DFT results

r2SCAN on HSE06 geometries run on wurtzite aluminum nitride, C–Mg complex (C_N–Mg_Al), charge 0, spin 1, about Cs symmetry, nucleus: Mg with 3 N at 1.99 Å and 1 C at 2.24 Å, part of the defect, 2.24 Å from the atom with the most spin (remark: the ground state is unsure; the isotropic part lacks core polarization) finished: ²⁵Mg isotropic hyperfine coupling constant = -0.10 MHz, axial component b of the ²⁵Mg hyperfine tensor (A_∥ = A_iso + 2b) = -1.53 MHz
rev-vdW-DF2 run on single adsorbed Nb atom on α-cristobalite SiO2(101) with 4.9 F per nm² of surface, unreacted with the surface (remark: the same calculation in r2SCAN+rVV10 missed its lab check; rests on an intact structure that is metastable against reacting with the surface; the program warned about an electronic state) finished: −E_ads, relative to the free atom (positive for stable adsorption) = 0.46 eV